| compound | case | method | remark | Hf 4f7/2 core-level binding energy (CLBE, from the surface's pre-adsorption vacuum level, aligned to one measured peak) [eV] |
|---|---|---|---|---|
| clean (-111)-oriented monoclinic HfO2 surface | surface Hf atom (bonded to 6 O and H; 0.9 Å below the adsorbate-free surface's top heavy atom) beside reacted B2H6 (rearranged), coverage 0.76 per nm² | r2SCAN ΔSCF on r2SCAN+rVV10 geometries | its lab check passed, but had no case like this; its calibration, in a metal, may not carry over; other products may be lower; less sure for a transition metal in a compound | 21.64 |